Li3NbO4 [I-43m], P substituting for O (next to 3 Li and 3 Nb), 1 in 16 / hybrid DFT (HSE06) / calculated width of the largest electronic gap close to EF 1.844 eV / calculated energy of the lowest unoccupied state relative to the highest occupied state 1.402 eV / total spin moment ms of the cell 1 Bohr magnetons / max. atomic spin moment ms 0.327 Bohr magnetons
Sc4IrCu2Zn [R-3m] / DFT (PBEsol) (remark: without LO-TO splitting) / highest optical phonon frequency at Γ 254 cm^-1
Sc4Hf5ZrCo4 [P1] / PET-OMat-S (machine-learned potential) / volume 19 Å^3/atom
Pd5Te (100) surface [Cmmm], thickness t = 8.1 Å / DFT (r2SCAN) / surface formation energy 1.2 J m-2
SrZnO2 [Cmcm] / SevenNet-0 (machine-learned potential) / E_form -2.1 eV atom⁻¹
Cs2SeCl6 (110) surface [Fm-3m], thickness t = 3.6 Å / MS0 / valence band maximum below the vacuum level 6.7 eV
VTe2H [R3m], 2D slab, 2-layer / HISS / E_vac − E_CBM 3.8 eV
CsAgBiCl6 (100) surface [C2], thickness t = 3.6 Å / DFT (r2SCAN) / mean nearest-neighbour distance 2.603 Å / slab thickness between the outermost nuclei 2.951 Å / shortest interatomic contact 2.378 Å
ZrTiIr2Co2Zn2 [P-4m2], Ta replacing Ti, site fraction 1/4 / DFT-LDA (remark: doubtful: the average over energy may be far from the value at the Fermi level itself, and can even change the other way) / DOS within ~0.4 eV of EF 0.481 states/eV per atom
ZrNbMn4 (10-10) surface [P-3m1], thickness t = 8.3 Å / DFT (r2SCAN) / work function 3.8 eV
K2H6CoP2O8 [C2/m], N substituting for O (2-fold site), 1 in 16 / HISS / calculated width of the largest electronic gap close to EF 3.479 eV / calculated energy of the lowest unoccupied state relative to the highest occupied state 3.479 eV / total spin moment ms of the cell 5 Bohr magnetons / max. atomic spin moment ms 2.744 Bohr magnetons
AgZn7Ga4 [P-3m1], neutral vacancy on the Zn sublattice (site 1 of 4), relative to the pure elements, supercell of 48 atoms / hybrid DFT (HSE06) (remark: doubtful: it includes the strain energy of another functional's geometry) / E_f 0.3 eV
Zn2GeTe4 (101) surface [I-42m], thickness t = 21.3 Å / DFT (r2SCAN) / surface formation energy 0.3 J m-2
Hf2Se3 [R-3], neutral Hf vacancy (site 1 of 3), 30-atom cell, Se-rich / MACE-MPA-0 (machine-learned potential) / E_f -3.1 eV
TaW6 (100) surface [I4/mmm], thickness t = 7.9 Å / hybrid DFT (HSE06) (remark: doubtful: it includes the strain energy of another functional's geometry) / surface formation energy 4.5 J m-2
Na2GeHfSe4 [P2/m], In replacing Ge, site fraction 1/4 / MS-PBEl (remark: doubtful) / total spin moment ms of the cell 0.333 Bohr magnetons / max. atomic spin moment ms 0.062 Bohr magnetons
PtNi3O6 [R3] / DFT (r2SCAN) / lattice parameter along the a axis 4.992 Å / c lattice constant 13.48 Å
TiPtSi [P63mc], Au replacing Pt, site fraction 1/12 / optB88-vdW / DOS within ~0.4 eV of EF 0.478 states/eV per atom
KHfO3 (110) surface [C2/c], thickness t = 7.7 Å / HSE12s / E_vac − E_CBM 1.0 eV
Rh5In6 (001) surface [Immm], thickness t = 6.8 Å / DFT (r2SCAN) / work function 4.5 eV
K2BaCd2Te4 (010) surface [C2/m], thickness t = 9.2 Å / HISS / calculated band gap 1.7 eV
Sc2Fe3Al [P63/mmc] / PET-OMat-S (machine-learned potential) / volume 15 Å^3/atom
Sc3SiS2 [Immm] / DFT (r2SCAN) / DOS within ~0.4 eV of EF 0.307 states/eV per atom
TiIrPdCu (110) surface [F-43m], thickness t = 8.5 Å / HSE12s / DOS within ~0.2 eV of EF 0.353 states/eV per atom
Ge8S3Se4Te [Cm], Br replacing Se (site 2 of 4), site fraction 1/12 / hybrid DFT (HSE06) (remark: doubtful: it includes the strain energy of another functional's geometry) / substitution energy E_sub 0.8 eV
1T-PtS2, Zn replacing Pt, site fraction 1/9 / DFT (r2SCAN) (remark: doubtful: the moment doesn't fit the electron count, so bands are partly filled on this k-mesh) / total spin moment ms of the cell 0.613 Bohr magnetons / max. atomic spin moment ms 0.085 Bohr magnetons
CaPt2AlSi (100) surface [P4/nmm], thickness t = 12.4 Å / N12 / work function 3.6 eV
MgCd2Cl6, neutral vacancy on the Cl sublattice (next to 3 Cd) in a sheet, 27-atom simulation cell / hybrid DFT (HSE06) / calculated width of the largest electronic gap close to EF 2.885 eV / calculated energy of the lowest unoccupied state relative to the highest occupied state 1.241 eV / total spin moment ms of the cell 1 Bohr magnetons / max. atomic spin moment ms 0.135 Bohr magnetons
Ta3Nb2Au (101) surface [P4/mmm], thickness t = 12.6 Å / DFT (PBEsol) / surface formation energy 2.6 J m-2
Ag2Zn8Ga [C2/m], (100) surface, 13.4 Å film / PET-OMat-S (machine-learned potential) / surface formation energy 0.8 J m-2
HgAsP [R3m], Sb replacing P, site fraction 1/16 / PBEsol+D3(BJ) / calculated energy of the lowest unoccupied state relative to the highest occupied state 0.000 eV
SrZn4Ge3 [P4/mmm] / hybrid DFT (HSE06) / E_form -0.2 eV atom⁻¹